Task: estimate the HSE06 ΔSCF on r2SCAN+rVV10 geometries result for a surface Si atom (bonded to 3 Si, and to O of the adsorbate; level with the adsorbate-free surface's top heavy atom) beside reacted hexafluoroacetylacetone (enol) (turned into C5H3F6O2 (with H from the slab, on Si)) on Si(100)-(2×1), with one H on each dimer atom (coverage 0.85 per nm²) (remark: its lab check passed, but had no case like this; other products may be lower).
Answer: binding energy Eb of the silicon 2p3/2 level with respect to the vacuum level of the surface without adsorbates (calibrated to one measured line) 104.98 eV and XPS chemical shift of Si 2p3/2 from the substrate component 1.07 eV

Task: estimate the r2SCAN ΔSCF on r2SCAN+rVV10 geometries result for a surface Si atom (bonded to O and 2 C, and to O of the adsorbate; 1.5 Å below the adsorbate-free surface's top heavy atom) beside reacted atomic O (turned into CH3O (with CH3 from the slab, on Si)) on low-cristobalite SiO₂ (101) facet carrying trimethylsilyloxy groups at 2.4/nm² and OH at 2.4/nm² (θ = 0.61 nm⁻²) (remark: its lab check passed, but had no case like this; one of several forms of this termination; other products may be lower).
Answer: binding energy Eb of the silicon 2p3/2 level with respect to the vacuum level of the surface without adsorbates (calibrated to one measured line) 106.64 eV, XPS chemical shift of Si 2p3/2 from the substrate component -1.20 eV, initial-state Si 2p3/2 chemical shift referenced to the substrate signal -1.05 eV and final-state relaxation term in BE(Si 2p3/2) − BE(substrate Si 2p3/2) -0.15 eV